DFT results

## hexagonal Rb3Sb (P63/mmc, no. 194), -2.4% biaxial strain in the (0001) plane
PBE0@PBE results
remark: doubtful: the step to a band edge, which was taken from another method's bands, may not hold here
calculated minimum direct band gap: 1.524 eV
measured: Rb3Sb (cubic, Li3Bi type, Fm-3m): band gap 1.0 eV (p-type)

## ordered GaTe0.125Se0.875 (P3m1, no. 156), +1.5% uniaxial strain along [11-20]
PBE+D3(BJ) results
calculated minimum direct band gap: 0.434 eV

## ordered Ba0.5Ca0.5TiO3 (P4/mmm, no. 123)
HSE03 results
calculated minimum direct band gap: 3.160 eV

## BaAl2ZrO6 (P4/mmm, no. 123)
HSE06@PBE results
calculated minimum direct band gap: 4.035 eV

## Cs2PdF6 (Fm-3m, no. 225)
HSEsol results
calculated minimum direct band gap: 4.578 eV

## NaCuNb2O6 (R3, no. 146)
DFT-LDA results
calculated minimum direct band gap: 0.842 eV

## tetragonal perovskite PbTiO3
DFT-LDA results
calculated minimum direct band gap: 1.904 eV

## ordered GaSe0.5S0.5, nanosheet
PBEsol+SOC results
calculated minimum direct band gap: 2.232 eV

## scheelite CaWO4, -3% biaxial strain in the (001) plane
DFT (PBE) results
calculated minimum direct band gap: 4.157 eV

## rhombohedral BaTiO3 (R3m, no. 160)
DFT (PBE) results
calculated minimum direct band gap: 3.069 eV
measured: BaTiO3 (P4mm): smallest direct gap 3.05 eV (298 K, optical absorption)

## NaYAsBr (R3m, no. 160), at 4 GPa
DFT (PBE) results
calculated minimum direct band gap: 2.056 eV

## LuScO3 (R3m, no. 160), +3% uniaxial strain along [0001]
PBE0 results
calculated minimum direct band gap: 5.949 eV